gaseous NFBr2, name: dibromofluoroamine; binary-encounter-Bethe (BEB) theory on G0W0 levels//ωB97X-D3(BJ) (remark: this method missed its lab check); peak total electron-impact ionization cross section: 10.8 Å²
Si(001)-2×1 with all other surface sites capped by H, gain peak (mostly the symmetric C-H stretch of CH3 bonded to Si) in the infrared difference spectrum (after less before, reacting groups only, field normal to the surface, 20 cm-1 line width) of the step SiH3CH3(g) → SiH3* + CH3* (at the two atoms of one dimer (bare Si and bare Si)), computational cell 2.4 nm² in area; r2SCAN+rVV10 (remark: not checked against measurements; the product may have lower forms); infrared intensity gained (per cell, as that of one line of the same height): 1.8 km/mol
amorphous indium gallium oxide with an atomic In:Ga ratio of 3:1, O atom (bonded to 3 In and 1 Ga; 2.86 Å from the defect) at an O vacancy holding one H (charge +1; as H on metal; the missing O was bonded to 4 In; nearest metals In at 2.2 Å, In at 2.4 Å, In at 2.6 Å, In at 2.7 Å and Ga at 2.9 Å); r2SCAN meta-GGA (remark: such values missed their lab check; a learned potential made the glass); quadrupole coupling C_Q of ¹⁷O: 3.49 MHz; field-gradient asymmetry η: 0.45
AlSb (F-43m) with Ge on 3.12% of the Al sites (5.4×10²⁰ cm⁻³), periodic array of neutral dopants, at the undoped r2SCAN+rVV10 lattice, no spin-orbit coupling; TASK on r2SCAN geometries (remark: not checked against measurements; one dopant per cell can't show mixed charge states); number of free carriers per dopant in the host's bands: 0.00
HfO2 in Pca21, C on O's site next to F on O's site, charge 0, spin 1/2, on the O site with 3 Hf at a mean 2.10 Å and the O site with 4 Hf at a mean 2.18 Å, about C1 symmetry, nucleus: O with 3 Hf at 2.01 to 2.17 Å, 2.82 Å from the atom with the most spin; r2SCAN on HSE06 geometries (remark: this charge is never the stable one; the electron may be partly the host's own; in a test radical the isotropic part was over 25% off the all-electron value); isotropic ¹⁷O hyperfine coupling a: -8.57 MHz; axial ¹⁷O hyperfine coupling b (A∥ = a + 2b): -3.38 MHz
amorphous indium zinc oxide with an atomic In:Zn ratio of 1:2, Zn atom (bonded to 5 O; 3.35 Å from the defect) at an O vacancy holding one H (charge -1; as H on metal; the missing O was bonded to 3 Zn; nearest metals Zn at 1.7 Å, Zn at 1.7 Å, Zn at 2.8 Å, Zn at 3.1 Å and In at 3.1 Å); LAK on r2SCAN geometries (remark: such values missed their lab check; a learned potential made the glass; it may ionize in a larger cell; metals trap two of the electrons, and in HSE06 such forms are almost never as stable as charge +1; includes a lasting rearrangement of the glass); quadrupole coupling C_Q of ⁶⁷Zn: 14.8 MHz
cubic ordered ZnSe<sub>0.25</sub>S<sub>0.75</sub> in P-43m, interstitial Pd atom, ordered compound, μ<sub>i</sub> set to the pure elements; HSE06 hybrid DFT (remark: a lower state may be missing; a hybrid suits this metal reservoir poorly; not checked against measurements); formation energy with Fermi level in mid gap: 1.45 eV; most stable charge with Fermi level in mid gap: 0.00 e; formation energy with Fermi level at valence band top (charge +2): 0.36 eV; formation energy with Fermi level at valence band top (charge +1): 0.49 eV; formation energy with Fermi level at valence band top (charge 0): 1.45 eV
amorphous indium gallium zinc oxide with an atomic ratio of In:Ga:Zn = 1:1:4, hydroxyl's H at interstitial H (charge -1; with two electrons trapped on metals); r2SCAN meta-GGA (remark: such values missed their lab check, which had only other elements; a learned potential made the glass; most sites may ionize in a larger cell; some sites aren't minima in HSE06; some sites include a lasting rearrangement of the glass; most sites are probably less stable than at charge +1); size of the quadrupole coupling C_Q of ²H (mean over 26 sites): 0.240 MHz; size of the quadrupole coupling C_Q of ²H (lowest of 26 sites): 0.143 MHz; size of the quadrupole coupling C_Q of ²H (highest of 26 sites): 0.312 MHz; scatter (1σ) of the size of the quadrupole coupling C_Q of ²H (over 26 sites): 0.049 MHz; size of the quadrupole coupling C_Q of ²H (mean over the 5 sites where its O is bonded to 1 Ga and 2 Zn): 0.235 MHz; size of the quadrupole coupling C_Q of ²H (mean over the 3 sites where its O is bonded to 1 In and 1 Zn): 0.248 MHz
the gas-phase addition MoO2Cl2 + HF → MoO(OH)Cl2F; PBE0-D3(BJ)//ωB97X-D3(BJ) (remark: not checked against measurements); reaction enthalpy at 298 K: -11.4 kJ/mol
hydroxylated (0001) surface of wurtzite ZnO with 5.6 bridging OH groups per nm², surface Zn atom (bonded to 4 O, and to O of the adsorbate; 1.2 Å below the adsorbate-free surface's top heavy atom) beside reacted H2O2 (split into HO2 (on Zn) and H (on O)), areal coverage of 0.92 per square nanometer; HSE06 ΔSCF on r2SCAN+rVV10 geometries (remark: the slab has an unscreened polarization field; the slab's own field lowers the top's lines by roughly 0.2 eV against the substrate's; its calibration, in a metal, may not carry over; other products may be lower); core-level Zn 2p3/2 binding energy (from the vacuum level of the adsorbate-free surface, calibrated to one measured line): 1024.17 eV
cubic ordered In<sub>0.25</sub>Al<sub>0.75</sub>P in P-43m, Gd substituting for In, ordered phase of the alloy; DD-RSH-CAM; only stable charge: 0.00 e
amorphous indium gallium zinc oxide with an atomic ratio of In:Ga:Zn = 1:3:6, Zn atom (bonded to 4 O; 3.09 Å from the defect) at an O vacancy (charge +2; the missing O was bonded to 2 Ga and 1 Zn; nearest metals Ga at 2.0 Å, Zn at 2.5 Å, Zn at 3.1 Å, Ga at 3.2 Å and Zn at 3.4 Å); LAK on r2SCAN geometries (remark: such values missed their lab check; a learned potential made the glass; includes a lasting rearrangement of the glass); quadrupole coupling C_Q of ⁶⁷Zn: -15.6 MHz
surface reaction HfI(ads) → Hf(ads) + I(ads) on Hf/N-terminated HfN(100); harmonic transition-state theory on RPBE//rev-vdW-DF2; log10 of the forward rate constant in s⁻¹ (200 °C): 7.2; log10 of the forward rate constant in s⁻¹ (300 °C): 8.1; log10 of the forward rate constant in s⁻¹ (400 °C): 8.7; log10 of the backward rate constant in s⁻¹ (300 °C, per site at unit coverages): 11.7
B3-type GaN with cation-site occupancies of 12.5% Li and 12.5% Ta, fully relaxed, single Ga<sub>36</sub>Li<sub>6</sub>Ta<sub>6</sub>N<sub>48</sub> SQS; r2SCAN+rVV10; mean Bader charge of Ga: 1.64 e; mean Bader charge of Ta: 2.47 e; mean Bader charge of Li: 0.88 e; mean Bader charge of N: -1.65 e
amorphous indium gallium zinc oxide with an atomic ratio of In:Ga:Zn = 5:1:3, H atom (neighbours Zn at 1.68 Å (which has 4 O), In at 1.89 Å (5 O); nearest O at 2.40 and 2.60 Å) at interstitial H (charge -1; as H on metal; nearest metals Zn at 1.7 Å, In at 1.9 Å, Zn at 2.6 Å, In at 3.2 Å and In at 3.3 Å); HSE06 on r2SCAN geometries (remark: such values missed their lab check, which had only other elements; a learned potential made the glass; usually not the lowest form at this charge; includes a lasting rearrangement of the glass); quadrupole coupling C_Q of ²H: 0.066 MHz; field-gradient asymmetry η: 0.28
RuAl in Pm-3m, Ar on Ru's site near Ru on Al's site; r2SCAN meta-GGA (remark: not checked against measurements; may not be converged with the cell's size; it's magnetic in only some functionals); formation energy relative to that of Ar on Al's site: -0.69 eV
Mg_S defect in a free-standing 2H-MoS<sub>2</sub> monolayer; HSE06 hybrid DFT (remark: such sites, shapes and spins missed their lab check); net spin moment (charge 0): 2 μB; distance from the Mg atom to its nearest neighbour, Mo (charge 0): 2.80 Å; Bader charge of the Mg atom (charge 0): 1.51 e; net spin moment (charge -1): 1 μB; distance from the Mg atom to its nearest neighbour, Mo (charge -1): 2.70 Å; Bader charge of the Mg atom (charge -1): 1.50 e
Si2N2O in Cmc21, Bi on Si's site, charge -2, spin 1/2, about C1 symmetry, nucleus: N with 3 Si at 1.72 to 1.74 Å, 3.18 Å from the atom with the most spin; HSE06 hybrid DFT (remark: this charge is never the stable one); isotropic ¹⁴N hyperfine coupling a: 14.3 MHz; axial ¹⁴N hyperfine coupling b (A∥ = a + 2b): 2.08 MHz; quadrupole coupling eQVzz/h of ¹⁴N: -2.32 MHz; field-gradient asymmetry η: 0.10; net spin on the atom (in its Voronoi cell): 0.068 electrons; net s spin on the atom (in its PAW sphere): 0.005 electrons
wurtzite AlN co-doped with Ca (16.7% of cation sites) and Zr (16.7% of cation sites), (0001) film, ε<sub>xx</sub> = ε<sub>yy</sub> = -1%, single SQS cell (Al<sub>32</sub>Ca<sub>8</sub>Zr<sub>8</sub>N<sub>48</sub>), lowest unconstrained switching pathway found, 48 f.u. switched; DFT (PBEsol) (remark: not checked against measurements); switching barrier: 29.4 meV per formula unit
antipolar Pbca phase of Hf<sub>0.5</sub>Zr<sub>0.5</sub>O<sub>2</sub> with Mg substituted on 3.12% of the cation sites and 1.56% of the O sites vacant for charge compensation, in-plane lattice fixed to the polar phase's (001) plane at +3% biaxial strain, most stable orientation of this phase, one Zr<sub>16</sub>Hf<sub>15</sub>MgO<sub>63</sub> special quasirandom structure; r2SCAN+rVV10; mean Bader charge of Mg: 1.77 e; mean Bader charge of Hf: 2.73 e; mean Bader charge of Zr: 2.69 e; mean Bader charge of O: -1.36 e
orthorhombic Si<sub>2</sub>CN<sub>4</sub> in Aea2, Mo substituting for C; r2SCAN meta-GGA (remark: the spin is unsure); unpaired electrons (charge -4): 0.0; local moment on the Mo atom (charge +1, in its PAW sphere): 0.83 μB; local moment on the Mo atom (charge 0, in its PAW sphere): 1.55 μB; local moment on the Mo atom (charge -1, in its PAW sphere): 0.72 μB; local moment on the Mo atom (charge -3, in its PAW sphere): 0.60 μB
YAG (Y3Al5O12) in Ia-3d, interstitial Ag; G0W0 from r2SCAN + r2SCAN relaxation energies (remark: a lower state may be missing; less sure for a partly filled d or f shell; an unsure finite-size correction; the host's gap may be too narrow; not converged with the cell's size; not checked against measurements); transition level above valence band (+3/+2): 1.14 eV
α-Al<sub>2</sub>O<sub>3</sub> in R-3c, Hf-vacancy pair (Hf<sub>Al</sub>–V<sub>O</sub>), global-minimum configuration found for each charge state; DD-r2SCAN (remark: the spin is unsure; the supercell may bias an open shell's anisotropy; not checked against measurements); slope of the formation energy with tensile biaxial strain in the (001) plane (charge -1, Fermi level at the valence band top): -360 meV/%; slope of the formation energy with tensile strain under uniaxial stress along [100] (charge -1, Fermi level at the valence band top, minimum over orientations): -169 meV/%; slope of the formation energy with tensile strain under uniaxial stress along [100] (charge -1, Fermi level at the valence band top, maximum over orientations): -71 meV/%
bare NiAl(110) surface, C atom (in a molecule with no bond to the surface; bonded to 3 H and C) of intact adsorbed Pt(MeCp)Me3, areal coverage of 1.08 per square nanometer; RPBE ΔSCF on r2SCAN+rVV10 geometries (remark: its lab check passed, but had no case like this); core-level C 1s binding energy (from the Fermi level, calibrated to one measured line): 284.90 eV
MgO in Fm-3m, Al on Mg's site next to Sc on Mg's site, charge +1, spin 1/2, about C2v symmetry, nucleus: O with 6 Mg at 2.08 to 2.13 Å, 3.62 Å from the atom with the most spin, mean of 4 alike; r2SCAN on HSE06 geometries (remark: in a test radical the isotropic part was over 25% off the all-electron value); isotropic ¹⁷O hyperfine coupling a: -13.2 MHz; axial ¹⁷O hyperfine coupling b (A∥ = a + 2b): -0.39 MHz
cubic ScAl<sub>3</sub> in Pm-3m, Sc on Al's site at the coherent twin boundary on (111), mirror twin, relative to the corresponding bulk site; RPBE on rescaled r2SCAN geometries (VASP) (remark: not checked against measurements); site energy (0.0 Å from the fault's middle, beside 8 Al and 4 Sc): 0.047 eV; site energy (2.3 Å from the fault's middle, beside 8 Al and 4 Sc): -0.059 eV
bare TiN(100), C atom (in C4H13N2Si; bonded to 3 H and N; one of 4 alike) of the adsorbed product of the step SiH(NMe2)3 → SiH(NMe2)2* + NMe2*, coverage 0.86 per nm²; PBEsol ΔSCF on r2SCAN+rVV10 geometries (remark: its lab check passed, but had no case like this; the program warned about the relaxation's electronic state; the product may have lower forms; the hole is probably overscreened in this small cell; a charge-transfer final state, so the main line may lie higher); core-level C 1s binding energy (from the Fermi level, calibrated to one measured line): 286.64 eV
hexagonal GaN, P-S pair (P<sub>N</sub>–S<sub>N</sub>), charge +1, C1 symmetry, local vibrational mode: the highest of 3, in a phonon gap; HSE06 at r2SCAN's lattice (remark: its lab check passed, but had no case like this); harmonic wavenumber: 498 cm-1
protonolysis channel of the gas-phase ReCl5 + (CH3)2NNH2 reaction leading to Re(CH3N(CH3)NH)Cl4 + HCl; PBE0-D3(BJ)//ωB97X-D3(BJ) (remark: the same calculation in ωB97M-V missed its lab check on activation energies; strong spin-orbit coupling is left out); activation enthalpy at 298 K (from separated reactants, triplet path): -69.1 kJ/mol
Mg-doped tetragonal (P42/nmc) Hf<sub>0.75</sub>Zr<sub>0.25</sub>O<sub>2</sub> with Mg on 3.12% of cation sites and compensating vacancies on 1.56% of O sites, fully relaxed, single Hf<sub>23</sub>Zr<sub>8</sub>MgO<sub>63</sub> SQS; DFT-LDA (remark: not checked against measurements); shortest edge of the pseudocubic cell: 5.010 Å; middle edge of the pseudocubic cell: 5.010 Å; longest edge of the pseudocubic cell: 5.090 Å
clean GaP(110) surface, reaction As4(g) → As4* (adsorption of a growth species), simulation box cross-sectional area: 1.25 nm2; r2SCAN+rVV10; shortest bond from the adsorbed As to the surface's Ga: 3.05 Å
orthorhombic Mo<sub>2</sub>C in Pbcn, In substituting for C, element-rich limits at μ<sub>i</sub> = μ<sub>i</sub>(pure element) or where a vacancy formation energy reaches zero, other compounds neglected; r2SCAN meta-GGA (remark: not checked against measurements); solution energy (Mo-rich, In from bulk In): 7.17 eV; solution energy (C-rich, In from bulk In): 7.67 eV